Computed values

Calculations on trigonal V3HfSi2C6 (space group P3m1) with MACE-MPA-0 (machine-learned potential) yield a softest optical mode frequency at q = 0 (negative if unstable) of 27.31 cm-1.

Calculations on cubic AlAuRuMn (space group F-43m) with LDA yield a N(E) within ~0.2 eV of EF of 0.573 states/eV per atom, an average Fermi velocity of 4.012 10⁵ m/s, a spin polarization P close to the Fermi level of -21.60 % and a maximum site-projected spin moment of 3.558 Bohr magnetons.

With HSE06, we obtain for monoclinic Fe2As2O7 (space group C2/m) (remark: doubtful: it relaxed to a cell whose proportions differ from the given one's by over 8%) a calculated electronic band gap of 2.08 eV.

Calculations on monoclinic VLiF6 (space group C2/m) (+2.4% uniaxial strain along [001]) with r2SCAN yield a softest optical mode frequency at q = 0 (negative if unstable) of -29.41 cm-1, a one-third of the trace of the high-frequency dielectric tensor of 2.389 and a direction-averaged n(0) of 1.546.

With SCAN+rVV10, we obtain for trigonal Sn5C4Si3 (space group P3m1) a formation energy of 0.54 eV per atom.

With TM, we obtain for cubic Rb2SeCl6 (space group Fm-3m) a calculated lowest direct band-gap energy E_dir of 2.663 eV.

With PBEsol+D3(BJ), we obtain for KCdSbCl6 (space group P312) a formation energy of -1.32 eV per atom.

With HSEsol, we obtain for tetragonal Nb2HfYGe2 (space group P4mm) a N(E) within ~0.2 eV of EF of 0.519 states/eV per atom.

With PBEsol, we obtain for cubic calcium zirconate (space group Pm-3m) (remark: without LO-TO splitting) an ω_max(Γ) of 612 cm-1.

Calculations on tetragonal ZnPtIrTa (space group I-4m2) with PET-OMat-S (machine-learned potential) yield a formation energy of -0.58 eV per atom.

With PET-OMAD-S (machine-learned potential), we obtain for monoclinic Al4NbTi3 (space group C2/m) a softest optical mode frequency at q = 0 (negative if unstable) of 129.0 cm-1.

Calculations on rhombohedral Y2SH4 (space group R-3m) with r2SCAN yield a softest optical mode frequency at q = 0 (negative if unstable) of 113.6 cm-1, a one-third of the trace of the high-frequency dielectric tensor of 6.988 and a direction-averaged n(0) of 2.643.

Calculations on La2PdPt (space group Amm2) (on the lattice of La2PdCu) with rev-vdW-DF2 yield a N(E) within ~0.2 eV of EF of 0.722 states/eV per atom and an average Fermi velocity of 5.167 10⁵ m/s.

Calculations on trigonal TiHfN2 (space group P-3m1) with r2SCAN yield a phonon-induced electrical resistivity parallel to the basal plane at room temperature of 40.48 micro-ohm cm, an e-ph resistivity at room temperature (I ∥ c) of 11.68 micro-ohm cm, an electron-phonon coupling parameter of 0.477 and an electron MFP at room temperature of 6.058 nm.

With PBEsol, we obtain for orthorhombic Zn3MgS2Se2 (space group Amm2) a calculated electronic band gap of 1.67 eV.

With PBEsol, we obtain for Na2Ga2Se3Te (space group C2) (remark: without LO-TO splitting) an ω_max(Γ) of 249 cm-1.

With PBEsol+DMFT, we obtain for Z-phase CrTaN (space group P4/nmm) (+1.5% biaxial strain in the (001) plane, other dimensions held) a maximum long-time d-shell magnetic moment in the paramagnetic phase of 0.121 Bohr magnetons, a largest instantaneous d-electron local moment of 1.896 Bohr magnetons and a ratio of the quasiparticle effective mass to the band mass of 1.207.

With r2SCAN, we obtain for trigonal IrKTe2 (space group P-3m1) a hole eff. mass (directional harmonic avg.) of 1.271 m₀.

Calculations on trigonal MoBaPO6 (space group P312) with PBEsol (remark: not the ground state) yield a K0 of 115 GPa.

Calculations on tetragonal Ga2Ru4Sc3Hf3 (space group I4/mmm) with PBEsol yield an isotropic aggregate VP of 5.030 km/s, a transverse wave speed cT in a polycrystalline solid of 2.779 km/s and a Debye temperature from elastic constants of 360.0 K.

Calculations on hexagonal GaZr3 (space group P63/mmc) with r2SCAN+rVV10 yield a formation energy of -0.35 eV per atom.

Calculations on monoclinic Sn2Zn2GeO8 (space group C2) with PBEsol yield a one-third of the trace of the high-frequency dielectric tensor of 4.355 and a direction-averaged n(0) of 2.087.

With r2SCAN, we obtain for monoclinic AlInS2 (space group C2/c) (remark: without LO-TO splitting) an ω_max(Γ) of 507 cm-1.

With DD-RSH-CAM, we obtain for BaAgBSe3 (space group C2/m) (at 6 GPa) a calculated lowest direct band-gap energy E_dir of 1.868 eV.